- tetragonal scheelite BiO$_4$V (I4$_1$/a), point defect Ag$_\text{Bi}$, 1 in 4: WC calculated widest gap near the Fermi level 1.816 eV, calculated gap between filled and empty levels 0.369 eV
- lithium niobite (LiNbO$_2$), point defect Mn$_\text{Li}$, 25% Mn: r2SCANh (remark: doubtful) calculated widest gap near the Fermi level 0.524 eV, calculated gap between filled and empty levels 0.524 eV
- CuAu-ordered CuInS$_2$, point defect Nb$_\text{In}$, 1 in 8: HSE06 hybrid DFT calculated widest gap near the Fermi level 1.070 eV, calculated gap between filled and empty levels 0.519 eV [experiment: undoped CuInS2 (chalcopyrite): band gap 1.5 eV (direct, rounded value)]
- Cl$_6$KNaSr$_2$ (R3): RS-DDH calculated widest gap near the Fermi level 8.690 eV, calculated gap between filled and empty levels 8.690 eV
- Cl$_2$Li (P$\bar{1}$), point defect Mg$_\text{Li}$, 1 in 8: evGW@r2SCAN (remark: doubtful) calculated widest gap near the Fermi level 4.550 eV
- AsSr (Immm), neutral point defect V$_\text{As}$, 32-atom cell: HSE06 hybrid DFT calculated widest gap near the Fermi level 0.512 eV, calculated gap between filled and empty levels 0.000 eV
- AlCl3 (R-3), neutral Li interstitial, 32-atom cell: r2SCAN+D3(BJ) calculated widest gap near the Fermi level 5.919 eV, calculated gap between filled and empty levels 0.000 eV
- K2Ag2ZrS4 (C2), neutral S vacancy, 36-atom cell: HSE06 hybrid DFT calculated widest gap near the Fermi level 2.743 eV, calculated gap between filled and empty levels 2.743 eV
- Cd$_2$H$_2$O$_3$, two-dimensional (2D) nanosheet: r2SCAN+D4 calculated widest gap near the Fermi level 1.593 eV, calculated gap between filled and empty levels 1.593 eV
- CGe (P6$_3$/mmc), neutral point defect He$_\text{i}$, 36-atom cell: GW (G₀W₀@PBE) calculated widest gap near the Fermi level 0.226 eV, calculated gap between filled and empty levels 0.226 eV
- AgO$_2$Pd (C2/m), neutral point defect V$_\text{O}$ (3-fold site), 24-atom cell: HSE06 hybrid DFT calculated widest gap near the Fermi level 0.778 eV, calculated gap between filled and empty levels 0.778 eV
- CaMnCl6, neutral Cl vacancy in a sheet, 32-atom cell: HISS calculated widest gap near the Fermi level 2.542 eV, calculated gap between filled and empty levels 2.542 eV, net spin moment of the cell 13 μB, largest spin moment on one atom 3.809 μB
- bridgmanite (MgO$_3$Si), point defect Mo$_\text{Mg}$, 1 in 8: HSE06 hybrid DFT calculated widest gap near the Fermi level 3.650 eV, calculated gap between filled and empty levels 3.650 eV, net spin moment of the cell 2 μB, largest spin moment on one atom 1.311 μB [experiment: undoped MgO3Si (enstatite, Pbca): band gap 8.8 eV (300 K, normal-incidence specular reflectance)]
- ordered Cs$_{0.5}$Na$_{0.5}$C (Pbcm): HSE06 hybrid DFT calculated widest gap near the Fermi level 4.551 eV, calculated gap between filled and empty levels 4.551 eV
- Cu$_2$SSe$_3$SiZn (Cm), point defect Al$_\text{Zn}$, 1 in 4: HSE06 hybrid DFT calculated widest gap near the Fermi level 1.439 eV, calculated gap between filled and empty levels 0.000 eV
- ordered ZnS$_{0.125}$Se$_{0.875}$ (P3m1), neutral point defect V$_\text{Se}$ (site 7 of 7), 48-atom cell: r2SCAN meta-GGA calculated widest gap near the Fermi level 1.895 eV, calculated gap between filled and empty levels 1.895 eV